DFT results

According to HSE06 (relaxed in HSE06), F occupying the oxygen site in underdense a-InGaZnO4 (ρ = 5.24 g cm⁻³) (at an O site originally bonded to Ga at 1.81 Å, Ga at 1.86 Å, Zn at 2.00 Å) (remark: a learned potential made the glass; not checked against measurements; one site in one model) has an O-vacancy filling reaction energy vs. ½F2 (q_empty = 0, q_filled = +1, EF at CBM, favorable below zero) of -4.34 eV and an O-vacancy filling reaction energy vs. ½F2 (q_empty = +2, q_filled = +1, EF at CBM, favorable below zero) of -5.64 eV.